First-principles data

unsupported w-ZnO(0001) film (P6_3mc, 6 cation layers), (2×2) cell, NH2⁻(ads) on the (+) face, H⁺(ads) on the (−) face, 3 of each per 36 Å²; LDA on r2SCAN+rVV10 geometries (remark: not checked against measurements; the relaxation didn't fully converge; unsure, as the film's gap is nearly or fully closed in r2SCAN+rVV10; sensitive to the arrangement of H); difference in vacuum energy level, positively poled face minus negatively poled face: 2.18 eV
free-standing (011) slab of polar orthorhombic (Pca21) ZrO2 with 8 cation layers, c-axis polarization, NH-for-O substitution on both sides of the slab (1 per side, cell area 38 Å²); HSE06 on r2SCAN+rVV10 geometries (remark: not checked against measurements; it may have no barrier to the lower form; sensitive to the arrangement of H; only metastable); difference in vacuum energy level, positively poled face minus negatively poled face: -1.17 eV